## HCHO(ads) → HCO(ads) + H(ads) on Mo(110) at a N(CH3)2 precoverage of 4.5 nm⁻², supercell area of 1.12 nm²
harmonic transition-state theory on rev-vdW-DF2 results
remark: this method missed its lab check on clean surfaces' barriers; the layer rearranges into a higher form than its reference, and a lower one may exist; any barrier to entering the layer is left out
log10 of the unblocked reaction probability per gas-surface encounter at 300 °C (no blocking by the layer): 0.0

## amorphous Ga-Zn-O with Ga:Zn = 1:1, O atom (bonded to 1 Ga and 3 Zn; 3.73 Å from the defect) at interstitial H (charge -1; as a hydroxyl; nearest metals Ga at 2.5 Å, Ga at 2.6 Å, Zn at 2.6 Å, Zn at 2.9 Å and Zn at 3.4 Å)
r2SCAN results
remark: such values missed their lab check; a learned potential made the glass; metals trap two of the electrons; includes a lasting rearrangement of the glass
oxygen-17 quadrupolar coupling C_Q: -2.21 MHz
electric field gradient asymmetry parameter: 0.68